Task: estimate the B3LYP-D4/C-PCM result for the first intermediate in the aqueous cleavage of the Ge-O bond of GeF3-OGe(OH)3 (a cluster model of GeO2) by HF with H3O⁺ (3 further explicit waters, etchant at 1 mol/L, its parts already together, associative path; at this point: adduct).
Answer: Ge–O_LG distance (LG: leaving group) 1.767 Å